First-principles data

compound, symmetry, case, method, remark, result
TaN (tantalum(III) nitride), "P-6m2, no. 187", "WC-type crystal, [10-10] tensile test, cell otherwise free to relax", r2SCAN, -, transverse strain perpendicular to the loading direction and to [-12-10] at 15% tensile strain -1.4 %; transverse strain perpendicular to the loading direction and to [-12-10] at 17.5% tensile strain -1.4 %; transverse strain perpendicular to the loading direction and to [-12-10] at 20% tensile strain -1.1 %; transverse strain perpendicular to the loading direction and to [-12-10] at 22.5% tensile strain -0.9 %
pristine p(2×2)-reconstructed Si(100) with buckled dimers, -, "O atom (bonded to H and O) of intact adsorbed H2O2, coverage 0.85 × 10¹⁴ cm⁻²", PBEsol ΔSCF on r²SCAN+rVV10 geometries, "not checked against measurements; at best metastable, as a reacted form is lower; less sure, as electrons probably drifted into a level that the hole pulls down", O 1s binding energy shift relative to the O atom bonded to H and O in gas-phase H2O2 -3.77 eV
clean Cu(111) compared with amorphous HfO2 with an OH density of 6.7 nm⁻², -, "initial uptake of MoO2Cl2 after the inhibitor butylphosphonic acid (100 Pa; a layer with a one-molecule gap in each cell wherever it stays), P_prec = 10 Pa", transition-state theory on r²SCAN+rVV10 (no better than guessing on published processes), "this method missed its lab check on sticking probabilities; first steps on ideal surfaces, not a film's selectivity; one patch of a glass that a learned potential made; the limits are for a further step that takes 1 s or no time; this approach missed its lab check on selectivity; uptake on Cu(111) is rough; uptake on HfO2 is rough", lower limit of log10 of the uptake-rate ratio Cu(111)/HfO2 at 250 °C -8.3; lower limit of log10 of the uptake-rate ratio Cu(111)/HfO2 at 400 °C -10.2; lower limit of log10 of the uptake-rate ratio Cu(111)/HfO2 at 550 °C -10.9; upper limit of log10(R_Cu(111)/R_HfO2) for uptake at 250 °C -2.1; upper limit of log10(R_Cu(111)/R_HfO2) for uptake at 400 °C -1.5; upper limit of log10(R_Cu(111)/R_HfO2) for uptake at 550 °C -1.1
"TiN (100), bare", -, "reaction RuO4 → RuO3* + O* at a full inhibitor layer of trimethoxy(propyl)silane (bound by Si(nPr)(OMe)3 → SiC5H13O2* + CH3O*; 1.7 per nm²), 1.78 nm² surface unit cell", r²SCAN+rVV10, an unconfirmed saddle; other bonds change too, Ru–O distance between the reacting atoms in the transition state 3.49 angstrom; O–Ti distance between the reacting atoms in the transition state 2.20 angstrom